DFT results

1. ZrNb2ReS8 (space group P3m1), +2.25% shear strain between [1-100] and [11-20]: v2-sregTM electronic DOS in a window of about ±0.4 eV centered on the Fermi energy 0.579 states/eV per atom
2. Mg4BC (space group P-3m1), P-3m1 order with 0% unlike pairs: PBEsol electronic DOS in a window of about ±0.4 eV centered on the Fermi energy 0.256 states/eV per atom, energy relative to the P3m1 ordering 208.8 meV atom⁻¹